crystal, space group, case, functional, remark, result
Sn2Se3Te, Pm, -, rVV10, doubtful: it relaxed to a cell whose proportions differ from the given one's by over 8%, density of electronic states g(E) within roughly 0.4 eV on either side of the Fermi level 0.423 states/eV per atom
ThBaK2S4, P2/m, "Cl incorporated on the S sublattice (next to 2 Ba, 3 K and 1 Th), 1 out of 16", r²SCAN, -, "lattice constant a 7.703 Å; b lattice parameter 4.311 Å; lattice parameter c 7.747 Å; ⟨d_NN⟩ (dopant site, 6-fold coordination) 3.223 Å; relative variation of the volume per atom -0.489 %"